First-principles data

AlScCO (R-3m) was studied in r2SCAN meta-GGA, where its bulk modulus K equals 185 GPa.